Simulation summary

Calculations on gaseous SiF (name: fluorosilylidyne radical) with binary-encounter-Bethe (BEB) theory on G0W0 levels//ωB97X-D3(BJ) (remark: not checked against measurements) yield a total electron-impact ionization cross section at 50 eV of 4.50 Å², a total electron-impact ionization cross section at 70 eV of 4.66 Å², a total electron-impact ionization cross section at 100 eV of 4.49 Å², a total electron-impact ionization cross section at 200 eV of 3.57 Å², a total electron-impact ionization cross section at 500 eV of 2.13 Å² and a total electron-impact ionization cross section at 1000 eV of 1.30 Å². With binary-encounter-Bethe (BEB) theory on Hartree-Fock orbitals with an ωB97M-V threshold, we obtain for gaseous CoCp(CO)(SMe2) (name: carbonyl(cyclopentadienyl)(dimethyl sulfide)cobalt) (remark: not checked against measurements; its ionization threshold is unsure; a ground state's spin is unsure) a total electron-impact ionization cross section at 50 eV of 22.9 Å², a total electron-impact ionization cross section at 70 eV of 24.9 Å², a total electron-impact ionization cross section at 100 eV of 24.9 Å², a total electron-impact ionization cross section at 200 eV of 20.7 Å², a total electron-impact ionization cross section at 500 eV of 12.7 Å² and a total electron-impact ionization cross section at 1000 eV of 7.85 Å². With binary-encounter-Bethe (BEB) theory on G0W0 levels//ωB97X-D3(BJ), we obtain for gaseous SnH2(PMe3) (name: dihydrido(trimethylphosphine)tin) (remark: not checked against measurements) a total electron-impact ionization cross section at 50 eV of 19.3 Å², a total electron-impact ionization cross section at 70 eV of 19.3 Å², a total electron-impact ionization cross section at 100 eV of 17.9 Å², a total electron-impact ionization cross section at 200 eV of 13.4 Å², a total electron-impact ionization cross section at 500 eV of 7.47 Å² and a total electron-impact ionization cross section at 1000 eV of 4.44 Å². Calculations on gaseous Co(MeCp)2 (name: bis(methylcyclopentadienyl)cobalt) with binary-encounter-Bethe (BEB) theory on G0W0 levels//ωB97X-D3(BJ) (remark: not checked against measurements) yield a total electron-impact ionization cross section at 50 eV of 32.8 Å², a total electron-impact ionization cross section at 70 eV of 34.7 Å², a total electron-impact ionization cross section at 100 eV of 34.1 Å², a total electron-impact ionization cross section at 200 eV of 27.7 Å², a total electron-impact ionization cross section at 500 eV of 16.7 Å² and a total electron-impact ionization cross section at 1000 eV of 10.3 Å². With binary-encounter-Bethe (BEB) theory on G0W0 levels//ωB97X-D3(BJ), we obtain for gaseous AlH2(NEtMe2) (name: (ethyldimethylamine)dihydridoaluminium) (remark: not checked against measurements) a total electron-impact ionization cross section at 50 eV of 18.1 Å², a total electron-impact ionization cross section at 70 eV of 18.7 Å², a total electron-impact ionization cross section at 100 eV of 17.7 Å², a total electron-impact ionization cross section at 200 eV of 13.6 Å², a total electron-impact ionization cross section at 500 eV of 7.81 Å² and a total electron-impact ionization cross section at 1000 eV of 4.69 Å². With binary-encounter-Bethe (BEB) theory on G0W0 levels//ωB97X-D3(BJ), we obtain for gaseous Ti(NMe2)2(OH) (name: bis(dimethylamido)(hydroxo)titanium) (remark: not checked against measurements) a total electron-impact ionization cross section at 50 eV of 22.7 Å², a total electron-impact ionization cross section at 70 eV of 24.0 Å², a total electron-impact ionization cross section at 100 eV of 23.5 Å², a total electron-impact ionization cross section at 200 eV of 18.9 Å², a total electron-impact ionization cross section at 500 eV of 11.2 Å² and a total electron-impact ionization cross section at 1000 eV of 6.81 Å². Calculations on gaseous Ir(MeCp)(chd) (name: (1,3-cyclohexadiene)(methylcyclopentadienyl)iridium) with binary-encounter-Bethe (BEB) theory on G0W0 levels//ωB97X-D3(BJ) (remark: not checked against measurements) yield a total electron-impact ionization cross section at 50 eV of 38.4 Å², a total electron-impact ionization cross section at 70 eV of 39.8 Å², a total electron-impact ionization cross section at 100 eV of 38.2 Å², a total electron-impact ionization cross section at 200 eV of 29.9 Å², a total electron-impact ionization cross section at 500 eV of 17.4 Å² and a total electron-impact ionization cross section at 1000 eV of 10.5 Å². Calculations on gaseous Sb(vinyl)2 (name: divinylantimony) with binary-encounter-Bethe (BEB) theory on G0W0 levels//ωB97X-D3(BJ) (remark: not checked against measurements) yield a total electron-impact ionization cross section at 50 eV of 15.5 Å², a total electron-impact ionization cross section at 70 eV of 15.7 Å², a total electron-impact ionization cross section at 100 eV of 14.8 Å², a total electron-impact ionization cross section at 200 eV of 11.2 Å², a total electron-impact ionization cross section at 500 eV of 6.33 Å² and a total electron-impact ionization cross section at 1000 eV of 3.78 Å². Calculations on gaseous SiEt(NMe2)3 (name: tris(dimethylamino)(ethyl)silane) with binary-encounter-Bethe (BEB) theory on G0W0 levels//ωB97X-D3(BJ) (remark: not checked against measurements) yield a total electron-impact ionization cross section at 50 eV of 34.0 Å², a total electron-impact ionization cross section at 70 eV of 35.8 Å², a total electron-impact ionization cross section at 100 eV of 34.6 Å², a total electron-impact ionization cross section at 200 eV of 27.2 Å², a total electron-impact ionization cross section at 500 eV of 15.8 Å² and a total electron-impact ionization cross section at 1000 eV of 9.53 Å². With binary-encounter-Bethe (BEB) theory on G0W0 levels//ωB97X-D3(BJ), we obtain for gaseous LaEt3 (name: triethyllanthanum) (remark: not checked against measurements) a total electron-impact ionization cross section at 50 eV of 26.0 Å², a total electron-impact ionization cross section at 70 eV of 26.7 Å², a total electron-impact ionization cross section at 100 eV of 25.4 Å², a total electron-impact ionization cross section at 200 eV of 19.4 Å², a total electron-impact ionization cross section at 500 eV of 11.1 Å² and a total electron-impact ionization cross section at 1000 eV of 6.64 Å². With binary-encounter-Bethe (BEB) theory on G0W0 levels//ωB97X-D3(BJ), we obtain for gaseous CoCp(thf) (name: (cyclopentadienyl)(tetrahydrofuran)cobalt) (remark: not checked against measurements) a total electron-impact ionization cross section at 50 eV of 29.0 Å², a total electron-impact ionization cross section at 70 eV of 30.9 Å², a total electron-impact ionization cross section at 100 eV of 30.6 Å², a total electron-impact ionization cross section at 200 eV of 25.2 Å², a total electron-impact ionization cross section at 500 eV of 15.4 Å² and a total electron-impact ionization cross section at 1000 eV of 9.53 Å². With binary-encounter-Bethe (BEB) theory on G0W0 levels//ωB97X-D3(BJ), we obtain for gaseous AlMe(AsH3) (name: (arsine)(methyl)aluminium) (remark: not checked against measurements) a total electron-impact ionization cross section at 50 eV of 13.2 Å², a total electron-impact ionization cross section at 70 eV of 13.0 Å², a total electron-impact ionization cross section at 100 eV of 11.9 Å², a total electron-impact ionization cross section at 200 eV of 8.63 Å², a total electron-impact ionization cross section at 500 eV of 4.73 Å² and a total electron-impact ionization cross section at 1000 eV of 2.79 Å².